| Crystal | Symmetry | Method | Shortest bond length from W to its first coordination sphere [Å] | Distance from tungsten to the furthest atom in its first coordination sphere [Å] |
|---|---|---|---|---|
| WMoSb3 | Cm, No. 8 | r²SCAN | 2.696 | 2.932 |
| MoWP2Sb2 | Cm, No. 8 | r²SCAN | 2.491 | 2.806 |